DFT results

According to SevenNet-0 (machine-learned potential), AgPt2Sc4(10-11) surface (No. 166) (t_film = 3.9 Å) has a specific surface energy of 1.1 J/m².
At the r2SCAN level, CoB(110) surface (No. 141) (t_film = 5.2 Å) shows a specific surface energy of 2.4 J/m².
At the LDA level, In2PdIrBa(100) surface (No. 129) (t_film = 4.7 Å) (remark: doubtful: it includes the strain energy of another functional's geometry) shows a specific surface energy of 0.9 J/m².
At the r²SCAN+D3(BJ) level, Zn3CuSr(100) surface (No. 63) (t_film = 12.0 Å) shows a specific surface energy of 1.1 J/m².
According to MACE-MPA-0 (machine-learned potential), the (11-20) surface of SrCrF6 (R-3m) (3.6 Å film) has a specific surface energy of 0.2 J/m².
According to PET-OMat-S (machine-learned potential), Ru2Cr(001) surface (No. 12) (t_film = 18.1 Å) has a specific surface energy of 2.9 J/m².
According to SCAN+rVV10, InSrP(100) surface (No. 62) (t_film = 7.4 Å) (remark: doubtful: it includes the strain energy of another functional's geometry) has a specific surface energy of 0.9 J/m².
At the r2SCAN level, the (100) surface of SrPdP (I41md) (10.5 Å film) shows a specific surface energy of 1.1 J/m².